Relaxed structures from a DFT study of interstitial Mg at the threading edge (a-type) dislocation in AlN (P63mc)

They can include metastable forms and reference structures, such as a clean host or a free molecule. Learned potentials proposed many of the starting structures, and made any amorphous part.

The defect in the dipole's cell (Al340MgN340), relaxed in r2SCAN:
681
Lattice="26.4386 0 -0.0002 1.6211 26.9622 -0.0001 0 0 9.9566" pbc="T T T"
Al 19.21 10.929 0
Al 20.715 13.58 0.005
Al 17.802 13.791 0.005
Al 14.887 14.003 0.002
Al 22.21 16.177 0.007
Al 19.335 16.458 0.009
Al 16.414 16.68 0.016
Al 13.473 16.858 0.004
Al 18.039 19.345 0.047
Al 15.057 19.515 0.014
Al 12.031 19.627 0
Al 16.814 22.141 0.007
Al 13.683 22.268 0.001
Al 18.693 24.687 0.01
Al 15.423 24.849 0.001
Al 20.995 19.036 0.057
Al 19.854 22.048 0.113
N 8.991 9.048 1.821
N 25.11 16.362 1.842
N 23.622 18.884 1.757
N 26.402 19.319 1.849
N 24.476 21.894 1.769
N 27.572 22.088 1.841
N 18.916 0.138 1.907
N 22.215 0.155 1.897
N 25.519 0.272 1.887
N 2.394 0.44 1.888
N 15.563 0.378 1.907
N 5.699 0.605 1.894
N 12.253 0.57 1.903
N 8.975 0.67 1.901
N 20.567 2.797 1.896
N 23.809 2.826 1.893
N 0.648 2.939 1.891
N 17.324 2.878 1.902
N 3.962 3.109 1.894
N 14.013 3.074 1.904
N 7.316 3.309 1.9
N 10.661 3.296 1.904
N 19.01 5.501 1.897
N 22.185 5.465 1.893
N 25.375 5.514 1.891
N 2.166 5.644 1.895
N 15.807 5.62 1.904
N 12.52 5.846 1.911
N 5.463 5.861 1.904
N 8.984 6.242 1.934
N 20.662 8.175 1.889
N 23.723 8.172 1.884
N 17.622 8.27 1.892
N 26.779 8.266 1.881
N 3.342 8.453 1.877
N 14.635 8.451 1.888
N 6.217 8.742 1.854
N 11.762 8.733 1.861
N 19.218 10.945 1.888
N 22.196 10.872 1.881
N 25.181 10.925 1.874
N 1.692 11.103 1.872
N 16.281 11.127 1.89
N 4.596 11.357 1.868
N 13.379 11.359 1.88
N 7.492 11.605 1.857
N 10.487 11.604 1.861
N 20.724 13.605 1.884
N 23.676 13.58 1.867
N 17.813 13.807 1.894
N 26.604 13.75 1.864
N 3.067 14.006 1.869
N 14.903 14.023 1.891
N 5.994 14.218 1.867
N 11.979 14.223 1.879
N 8.988 14.291 1.87
N 22.205 16.227 1.871
N 19.33 16.466 1.894
N 1.546 16.664 1.861
N 16.42 16.694 1.905
N 4.487 16.86 1.867
N 13.481 16.875 1.891
N 7.478 16.964 1.873
N 10.49 16.968 1.881
N 20.906 19.102 1.932
N 18.005 19.341 1.926
N 2.916 19.502 1.86
N 15.043 19.528 1.901
N 5.93 19.619 1.872
N 12.026 19.634 1.89
N 8.978 19.665 1.881
N 19.991 21.758 1.919
N 16.8 22.127 1.901
N 4.254 22.222 1.871
N 7.398 22.31 1.883
N 10.538 22.327 1.891
N 13.671 22.263 1.899
N 22.352 24.412 1.872
N 25.625 24.564 1.881
N 2.48 24.748 1.878
N 18.611 24.655 1.875
N 15.4 24.83 1.907
N 5.737 24.893 1.885
N 8.965 24.974 1.893
N 12.178 24.954 1.9
Al 25.122 18.109 2.444
Al 23.561 20.528 2.422
Al 26.146 21.108 2.439
Al 24.008 23.658 2.441
Al 27.327 23.861 2.448
Al 18.934 1.96 2.475
Al 22.191 1.953 2.474
Al 25.471 2.063 2.47
Al 2.339 2.227 2.472
Al 15.63 2.161 2.483
Al 5.668 2.404 2.474
Al 12.304 2.37 2.481
Al 8.986 2.481 2.478
Al 20.587 4.597 2.478
Al 23.788 4.62 2.476
Al 0.578 4.727 2.476
Al 17.386 4.678 2.482
Al 3.854 4.892 2.479
Al 14.123 4.859 2.486
Al 7.217 5.098 2.499
Al 10.774 5.082 2.506
Al 19.11 7.296 2.486
Al 22.191 7.259 2.482
Al 25.281 7.307 2.48
Al 1.913 7.43 2.481
Al 16.059 7.413 2.489
Al 4.912 7.621 2.483
Al 13.068 7.609 2.491
Al 7.733 7.923 2.491
Al 10.242 7.916 2.494
Al 20.686 9.963 2.486
Al 23.704 9.959 2.481
Al 17.694 10.064 2.49
Al 26.709 10.056 2.477
Al 3.228 10.245 2.475
Al 14.75 10.25 2.487
Al 6.127 10.512 2.473
Al 11.85 10.507 2.48
Al 8.989 10.744 2.474
Al 22.195 12.647 2.484
Al 19.216 12.727 2.493
Al 25.184 12.703 2.474
Al 1.688 12.892 2.47
Al 16.291 12.923 2.491
Al 4.594 13.141 2.471
Al 13.381 13.146 2.486
Al 7.508 13.352 2.477
Al 10.468 13.352 2.482
Al 23.693 15.337 2.473
Al 20.705 15.366 2.498
Al 26.626 15.526 2.463
Al 17.805 15.594 2.503
Al 3.077 15.796 2.466
Al 14.895 15.814 2.496
Al 6.009 15.989 2.474
Al 11.961 15.995 2.488
Al 8.985 16.058 2.48
Al 22.217 17.948 2.502
Al 19.353 18.227 2.53
Al 1.508 18.457 2.455
Al 16.46 18.485 2.512
Al 4.456 18.643 2.466
Al 7.466 18.743 2.474
Al 10.494 18.748 2.483
Al 13.504 18.661 2.493
Al 18.252 21.124 2.518
Al 2.738 21.282 2.453
Al 15.19 21.316 2.496
Al 5.85 21.402 2.465
Al 8.972 21.45 2.475
Al 12.087 21.42 2.483
Mg 20.405 23.715 2.476
Al 16.996 23.922 2.49
Al 4.146 24.005 2.46
Al 7.369 24.099 2.469
Al 10.566 24.118 2.477
Al 13.762 24.055 2.485
Al 22.21 26.211 2.465
Al 18.796 26.397 2.477
Al 25.517 26.356 2.461
Al 2.398 26.531 2.464
Al 15.49 26.623 2.48
Al 5.7 26.684 2.468
Al 8.969 26.772 2.473
Al 12.216 26.753 2.478
Al 20.954 20.647 3.046
N 23.024 20.656 4.11
N 7.701 7.833 4.342
N 10.274 7.826 4.346
N 8.989 10.715 4.33
N 23.682 15.339 4.348
N 26.619 15.527 4.348
N 25.038 18.148 4.315
N 1.479 18.439 4.342
N 18.93 1.991 4.388
N 22.187 1.964 4.386
N 25.47 2.083 4.38
N 15.632 2.18 4.394
N 2.338 2.253 4.381
N 5.671 2.43 4.388
N 12.299 2.395 4.396
N 8.985 2.503 4.393
N 20.59 4.61 4.383
N 23.787 4.632 4.38
N 0.574 4.745 4.379
N 17.387 4.694 4.388
N 3.848 4.914 4.384
N 14.128 4.877 4.393
N 7.23 5.129 4.394
N 10.754 5.116 4.399
N 19.115 7.295 4.378
N 22.192 7.261 4.375
N 25.276 7.308 4.371
N 1.897 7.425 4.367
N 16.073 7.404 4.378
N 4.879 7.597 4.361
N 13.1 7.582 4.37
N 17.688 10.048 4.378
N 20.684 9.956 4.375
N 23.705 9.955 4.368
N 26.712 10.047 4.364
N 3.232 10.229 4.362
N 14.744 10.228 4.376
N 6.13 10.485 4.353
N 11.846 10.478 4.361
N 22.192 12.639 4.368
N 19.202 12.708 4.379
N 25.189 12.696 4.358
N 1.698 12.879 4.359
N 16.275 12.898 4.382
N 4.607 13.121 4.358
N 13.366 13.124 4.374
N 7.515 13.332 4.352
N 10.46 13.332 4.357
N 20.683 15.347 4.375
N 17.784 15.564 4.392
N 3.083 15.777 4.354
N 14.881 15.793 4.385
N 6.015 15.974 4.358
N 8.984 16.045 4.363
N 11.951 15.979 4.372
N 22.128 17.956 4.356
N 19.306 18.189 4.412
N 16.446 18.47 4.4
N 4.445 18.633 4.358
N 13.495 18.648 4.385
N 7.461 18.737 4.366
N 10.489 18.741 4.375
N 18.239 21.127 4.421
N 25.986 21.082 4.354
N 2.69 21.279 4.364
N 15.185 21.314 4.402
N 5.835 21.405 4.37
N 12.084 21.421 4.387
N 8.967 21.453 4.377
N 23.953 23.637 4.375
N 17.012 23.921 4.416
N 27.3 23.858 4.366
N 4.135 24.018 4.372
N 7.366 24.113 4.378
N 10.567 24.13 4.386
N 13.768 24.066 4.396
N 22.166 26.231 4.394
N 18.82 26.422 4.398
N 25.506 26.369 4.378
N 2.393 26.551 4.376
N 15.49 26.646 4.395
N 5.7 26.707 4.38
N 8.97 26.792 4.385
N 12.215 26.772 4.391
N 20.383 23.636 4.552
Al 12.536 5.849 4.946
Al 5.449 5.869 4.939
Al 8.988 6.295 4.862
Al 8.99 8.988 4.944
Al 23.511 18.988 4.929
Al 26.363 19.289 4.935
Al 24.235 21.855 4.926
Al 25.572 24.569 4.947
Al 22.188 0.149 4.955
Al 18.905 0.176 4.957
Al 25.508 0.29 4.956
Al 15.58 0.377 4.968
Al 2.39 0.465 4.958
Al 5.7 0.626 4.96
Al 12.258 0.588 4.968
Al 8.977 0.687 4.964
Al 20.565 2.812 4.962
Al 23.804 2.837 4.959
Al 17.323 2.897 4.965
Al 0.644 2.961 4.958
Al 3.959 3.134 4.958
Al 14.018 3.089 4.965
Al 7.317 3.333 4.954
Al 10.662 3.318 4.958
Al 19.014 5.506 4.965
Al 22.185 5.472 4.963
Al 25.37 5.523 4.96
Al 15.817 5.627 4.963
Al 2.154 5.655 4.955
Al 20.662 8.169 4.971
Al 23.723 8.169 4.966
Al 17.624 8.259 4.973
Al 26.775 8.26 4.964
Al 3.336 8.439 4.963
Al 14.641 8.432 4.973
Al 6.221 8.706 4.955
Al 11.758 8.695 4.961
Al 19.209 10.928 4.979
Al 22.195 10.862 4.973
Al 25.186 10.916 4.966
Al 1.701 11.088 4.962
Al 16.269 11.104 4.978
Al 4.609 11.334 4.961
Al 13.366 11.334 4.972
Al 7.504 11.575 4.962
Al 10.475 11.573 4.966
Al 20.713 13.585 4.984
Al 23.678 13.574 4.968
Al 26.612 13.742 4.959
Al 17.793 13.776 4.987
Al 3.084 13.984 4.958
Al 14.884 13.999 4.98
Al 6.008 14.197 4.962
Al 11.964 14.201 4.973
Al 8.987 14.274 4.966
Al 22.184 16.219 4.971
Al 19.299 16.425 5.015
Al 25.093 16.377 4.953
Al 1.554 16.642 4.951
Al 16.403 16.673 4.992
Al 4.494 16.843 4.959
Al 13.467 16.858 4.982
Al 7.48 16.952 4.965
Al 10.484 16.956 4.972
Al 17.979 19.339 5.015
Al 2.893 19.487 4.954
Al 15.032 19.52 4.995
Al 5.921 19.613 4.962
Al 12.021 19.629 4.98
Al 8.974 19.662 4.97
Al 16.791 22.14 5.013
Al 27.49 22.076 4.956
Al 4.229 22.227 4.957
Al 7.391 22.318 4.964
Al 10.537 22.334 4.972
Al 13.67 22.272 4.984
Al 22.128 24.388 4.981
Al 18.756 24.616 4.999
Al 2.461 24.762 4.953
Al 15.427 24.849 4.978
Al 5.733 24.911 4.959
Al 8.967 24.989 4.965
Al 12.184 24.969 4.972
Al 20.793 19.061 5.085
Al 19.906 21.875 5.123
N 6.217 8.742 6.832
N 11.762 8.733 6.84
N 8.991 9.048 6.799
N 4.595 11.357 6.846
N 7.492 11.605 6.835
N 10.487 11.604 6.839
N 23.678 13.578 6.844
N 26.599 13.76 6.844
N 3.066 14.007 6.847
N 5.994 14.218 6.845
N 8.988 14.291 6.849
N 22.207 16.202 6.828
N 25.093 16.388 6.827
N 1.544 16.664 6.839
N 4.485 16.861 6.845
N 23.572 18.987 6.792
N 26.384 19.304 6.811
N 2.9 19.497 6.838
N 24.12 21.777 6.841
N 22.191 0.129 6.872
N 18.91 0.162 6.879
N 25.503 0.253 6.868
N 2.387 0.431 6.867
N 15.573 0.363 6.881
N 5.697 0.601 6.873
N 12.257 0.566 6.883
N 8.976 0.668 6.879
N 20.567 2.799 6.874
N 23.805 2.817 6.871
N 0.643 2.932 6.87
N 17.323 2.881 6.88
N 3.959 3.106 6.872
N 14.014 3.069 6.881
N 7.316 3.308 6.878
N 10.661 3.294 6.882
N 19.01 5.501 6.875
N 22.185 5.464 6.87
N 25.374 5.511 6.869
N 2.164 5.642 6.873
N 15.806 5.621 6.882
N 12.521 5.845 6.889
N 5.462 5.86 6.882
N 8.984 6.241 6.912
N 20.662 8.175 6.867
N 23.724 8.172 6.863
N 17.622 8.271 6.87
N 26.778 8.265 6.859
N 3.341 8.453 6.855
N 14.636 8.452 6.867
N 19.217 10.946 6.866
N 22.196 10.872 6.859
N 25.181 10.925 6.852
N 1.691 11.106 6.851
N 16.282 11.131 6.869
N 13.38 11.361 6.859
N 20.723 13.605 6.862
N 17.817 13.818 6.878
N 14.904 14.026 6.869
N 11.98 14.223 6.857
N 19.345 16.5 6.903
N 16.426 16.702 6.881
N 13.483 16.876 6.869
N 7.478 16.964 6.852
N 10.491 16.968 6.859
N 20.975 19.165 6.92
N 18.033 19.362 6.901
N 15.056 19.526 6.884
N 5.923 19.617 6.851
N 12.03 19.633 6.87
N 8.978 19.664 6.86
N 27.456 22.049 6.85
N 16.83 22.114 6.911
N 4.221 22.212 6.855
N 7.389 22.308 6.863
N 10.539 22.325 6.871
N 13.681 22.26 6.883
N 22.166 24.377 6.912
N 25.558 24.519 6.859
N 18.726 24.629 6.917
N 2.453 24.727 6.859
N 15.424 24.826 6.885
N 5.729 24.887 6.865
N 8.964 24.972 6.872
N 12.184 24.951 6.879
N 19.987 21.909 6.952
Al 22.185 1.942 7.448
Al 25.464 2.051 7.448
Al 2.335 2.221 7.45
Al 1.685 12.896 7.448
Al 4.594 13.142 7.45
Al 23.695 15.334 7.448
Al 26.614 15.542 7.438
Al 3.073 15.797 7.444
Al 22.209 17.92 7.435
Al 25.067 18.162 7.407
Al 1.482 18.459 7.432
Al 4.445 18.645 7.443
Al 25.922 21.05 7.393
Al 2.678 21.273 7.427
Al 5.833 21.4 7.442
Al 20.358 23.635 7.448
Al 23.903 23.603 7.416
Al 27.282 23.834 7.428
Al 4.131 23.998 7.438
Al 7.365 24.097 7.448
Al 22.164 26.224 7.449
Al 25.492 26.328 7.438
Al 2.386 26.516 7.442
Al 5.695 26.68 7.446
Al 18.933 1.973 7.455
Al 15.632 2.156 7.457
Al 5.667 2.402 7.452
Al 12.305 2.368 7.459
Al 8.986 2.479 7.456
Al 20.589 4.598 7.457
Al 23.787 4.615 7.454
Al 0.576 4.723 7.454
Al 17.384 4.68 7.46
Al 3.852 4.89 7.457
Al 14.124 4.858 7.464
Al 7.216 5.096 7.477
Al 10.775 5.081 7.483
Al 19.11 7.297 7.464
Al 22.191 7.259 7.46
Al 25.281 7.305 7.458
Al 1.912 7.429 7.459
Al 16.058 7.414 7.468
Al 4.911 7.62 7.461
Al 13.068 7.609 7.469
Al 7.733 7.922 7.469
Al 10.243 7.916 7.472
Al 20.686 9.964 7.464
Al 23.704 9.96 7.458
Al 17.694 10.065 7.468
Al 26.709 10.055 7.455
Al 3.227 10.246 7.453
Al 14.751 10.252 7.466
Al 6.127 10.512 7.451
Al 11.851 10.508 7.458
Al 8.989 10.744 7.452
Al 22.195 12.648 7.46
Al 19.216 12.729 7.472
Al 25.185 12.703 7.451
Al 16.295 12.93 7.47
Al 13.382 13.148 7.464
Al 7.508 13.352 7.456
Al 10.468 13.352 7.46
Al 20.709 15.367 7.477
Al 17.817 15.617 7.483
Al 14.902 15.82 7.472
Al 6.007 15.99 7.452
Al 11.964 15.996 7.465
Al 8.985 16.059 7.458
Al 19.437 18.321 7.505
Al 16.494 18.498 7.484
Al 7.462 18.744 7.452
Al 10.496 18.749 7.461
Al 13.514 18.661 7.471
Al 22.702 20.523 7.45
Al 18.386 21.143 7.482
Al 15.215 21.313 7.472
Al 8.969 21.449 7.453
Al 12.092 21.42 7.462
Al 17.023 23.906 7.46
Al 10.568 24.117 7.455
Al 13.775 24.052 7.461
Al 18.817 26.418 7.455
Al 15.497 26.619 7.458
Al 8.969 26.77 7.451
Al 12.218 26.751 7.456
N 25.277 7.307 9.349
N 1.898 7.424 9.345
N 4.88 7.597 9.339
N 13.1 7.585 9.348
N 7.702 7.833 9.321
N 10.275 7.827 9.324
N 23.706 9.952 9.346
N 26.715 10.043 9.342
N 3.234 10.227 9.34
N 6.131 10.485 9.331
N 11.848 10.479 9.339
N 8.99 10.715 9.309
N 22.194 12.634 9.346
N 25.197 12.686 9.336
N 1.702 12.876 9.336
N 4.609 13.12 9.336
N 7.517 13.332 9.33
N 10.461 13.332 9.335
N 23.702 15.313 9.327
N 26.632 15.519 9.323
N 3.088 15.777 9.333
N 6.018 15.974 9.336
N 8.987 16.046 9.341
N 22.202 17.871 9.306
N 25.08 18.13 9.28
N 1.487 18.44 9.325
N 4.449 18.634 9.335
N 7.464 18.737 9.344
N 25.94 21.056 9.303
N 2.681 21.276 9.333
N 5.834 21.405 9.346
N 23.941 23.625 9.329
N 27.29 23.856 9.34
N 4.133 24.017 9.349
N 18.932 1.999 9.369
N 22.19 1.969 9.36
N 25.469 2.082 9.356
N 15.628 2.19 9.368
N 2.337 2.252 9.358
N 5.671 2.429 9.366
N 12.298 2.396 9.374
N 8.985 2.502 9.371
N 20.591 4.613 9.361
N 23.788 4.633 9.357
N 0.574 4.744 9.357
N 17.387 4.696 9.366
N 3.848 4.913 9.362
N 14.127 4.88 9.37
N 7.23 5.128 9.372
N 10.753 5.116 9.376
N 19.115 7.296 9.356
N 22.192 7.262 9.353
N 16.073 7.406 9.356
N 20.684 9.955 9.353
N 17.688 10.05 9.356
N 14.746 10.232 9.354
N 19.203 12.71 9.357
N 16.282 12.909 9.36
N 13.37 13.126 9.352
N 20.697 15.341 9.355
N 17.807 15.594 9.37
N 14.893 15.8 9.363
N 11.956 15.98 9.35
N 19.428 18.285 9.397
N 16.499 18.481 9.38
N 13.514 18.648 9.364
N 10.496 18.741 9.353
N 22.765 20.595 9.359
N 18.36 21.135 9.413
N 15.216 21.307 9.378
N 12.094 21.42 9.365
N 8.97 21.453 9.355
N 20.38 23.699 9.426
N 17.01 23.921 9.371
N 7.366 24.112 9.356
N 10.569 24.128 9.363
N 13.772 24.064 9.371
N 22.171 26.257 9.367
N 25.501 26.363 9.353
N 2.391 26.548 9.352
N 18.815 26.464 9.367
N 15.492 26.647 9.374
N 5.699 26.706 9.358
N 8.97 26.791 9.363
N 12.215 26.771 9.369
Al 8.988 6.295 9.84
Al 24.211 21.822 9.834
Al 18.909 0.186 9.946
Al 22.195 0.162 9.937
Al 25.508 0.289 9.931
Al 2.39 0.464 9.935
Al 5.7 0.626 9.938
Al 12.257 0.589 9.946
Al 8.978 0.687 9.942
Al 20.568 2.815 9.941
Al 23.806 2.84 9.937
Al 17.322 2.901 9.943
Al 0.644 2.96 9.936
Al 3.959 3.133 9.935
Al 14.016 3.094 9.944
Al 7.317 3.333 9.932
Al 10.662 3.319 9.936
Al 19.014 5.508 9.944
Al 22.186 5.473 9.942
Al 25.371 5.524 9.938
Al 15.816 5.628 9.941
Al 2.155 5.654 9.933
Al 5.449 5.868 9.917
Al 12.535 5.851 9.924
Al 20.662 8.169 9.949
Al 23.723 8.168 9.945
Al 26.776 8.258 9.942
Al 3.336 8.438 9.941
Al 6.222 8.706 9.933
Al 11.758 8.697 9.939
Al 8.99 8.989 9.922
Al 25.189 10.911 9.944
Al 1.703 11.086 9.94
Al 4.609 11.333 9.939
Al 7.504 11.575 9.94
Al 10.475 11.574 9.944
Al 23.686 13.557 9.947
Al 26.617 13.737 9.935
Al 3.085 13.983 9.936
Al 6.01 14.197 9.94
Al 8.988 14.274 9.944
Al 25.107 16.364 9.92
Al 1.558 16.642 9.927
Al 4.497 16.844 9.936
Al 7.483 16.953 9.943
Al 23.557 18.944 9.858
Al 26.372 19.291 9.906
Al 2.899 19.489 9.928
Al 5.925 19.613 9.939
Al 8.979 19.661 9.947
Al 27.472 22.067 9.893
Al 4.226 22.225 9.928
Al 7.392 22.317 9.94
Al 10.542 22.332 9.949
Al 22.207 24.424 9.949
Al 25.572 24.562 9.922
Al 2.459 24.76 9.928
Al 5.732 24.91 9.936
Al 8.968 24.988 9.942
Al 12.185 24.967 9.949
Al 15.572 0.396 9.953
Al 17.624 8.26 9.952
Al 14.642 8.434 9.951
Al 22.196 10.859 9.951
Al 16.271 11.109 9.955
Al 13.367 11.336 9.951
Al 11.965 14.201 9.952
Al 10.488 16.956 9.95
